First-principles data

Task: estimate the r2SCAN result for HfTaC2 [P6_3/mmc].
Answer: formation energy per atom -0.85 eV/atom

Q: What does r2SCAN give for B37N35 [P1]?
A: The formation energy per atom is -1.28 eV/atom.

Q: What does r²SCAN+rVV10 give for In2ONF [Ibca]?
A: The formation energy per atom is -1.41 eV/atom.

Q: What does r2SCAN give for Lu3ThV4O12 [Pm]?
A: The formation energy per atom is -3.28 eV/atom.

Task: estimate the r2SCAN result for Ti2Si3S [Cmcm].
Answer: formation energy per atom -0.79 eV/atom

Q: What does r2SCAN give for BaCo2Ge2 [I4/mmm]?
A: The formation energy per atom is -0.33 eV/atom.

Task: estimate the r²SCAN+rVV10 result for TlAg2AlS4 [I-4].
Answer: formation energy per atom -0.55 eV/atom

Q: What does r2SCAN give for Hf3WC4 [R-3m]?
A: The formation energy per atom is -0.84 eV/atom.

Q: What does HSE06 give for YBi2CuO4Cl2 [I-4m2]?
A: The formation energy per atom is -1.78 eV/atom.

Q: What does HSE06 give for LuPaO4 [P4/mmm]?
A: The formation energy per atom is -3.84 eV/atom.

Task: estimate the r²SCAN+rVV10 result for CsInB2N2 [P-6m2] (no spin).
Answer: formation energy per atom -0.96 eV/atom

Q: What does r2SCAN give for Ta2NiAl3 [P6_3/mmc]?
A: The formation energy per atom is -0.53 eV/atom.

Q: What does r2SCAN give for BaCuGe [Pnma]?
A: The formation energy per atom is -0.42 eV/atom.

Task: estimate the r2SCAN result for CsSc9Se12 [P31m].
Answer: formation energy per atom -1.90 eV/atom

Q: What does r2SCAN give for Nb2WRe5N12 [P321]?
A: The formation energy per atom is -0.41 eV/atom.

Q: What does r2SCAN give for HfNiAl [Pnma]?
A: The formation energy per atom is -0.62 eV/atom.

Task: estimate the r2SCAN result for copper vanadium selenide [Fmm2].
Answer: formation energy per atom -0.51 eV/atom

Q: What does r2SCAN give for Mn5Si [C2/m]?
A: The formation energy per atom is -0.13 eV/atom.

Task: estimate the r2SCAN result for Cu2SiSe2S [Cc].
Answer: formation energy per atom -0.40 eV/atom

In experiments on CaSiO3 (wollastonite, P-1), the formation enthalpy is -1630 kJ/mol (298 K, derived from reaction equilibria, phase equilibrium experiments).
Task: estimate the r2SCAN result for calcium metasilicate [Cmcm].
Answer: formation energy per atom -3.26 eV/atom

Q: What does r²SCAN+U give for PbLa7Cu16O32 [P1]?
A: The formation energy per atom is -1.75 eV/atom.

Q: What does r2SCAN give for NaPd2PtSi2 [Imm2]?
A: The formation energy per atom is -0.67 eV/atom.

Task: estimate the r2SCAN result for Pd6Zn2B [I4/m].
Answer: formation energy per atom -0.42 eV/atom

Task: estimate the r²SCAN+rVV10 result for Cs2W3O8F4 [C2].
Answer: formation energy per atom -2.63 eV/atom